Calculated properties

We ran r²SCAN + SOC on the sodium aluminum antimonide Na$_2$Al$_2$Sb$_3$ (P2$_1$/c) and found that its spin-splitting energy ΔE (VB) is 0.00 meV, its VB spin-splitting coefficient α is 0.00 eV Å, its conduction-band spin splitting is 0.00 meV and its CB spin-splitting coefficient α is 0.00 eV Å.
We ran r²SCAN + SOC on the sodium silver phosphide Na$_3$Ag$_3$P$_2$ (R$\bar{3}$m) and found that its spin-splitting energy ΔE (VB) is 0.00 meV, its VB spin-splitting coefficient α is 0.00 eV Å, its conduction-band spin splitting is 0.00 meV and its CB spin-splitting coefficient α is 0.00 eV Å.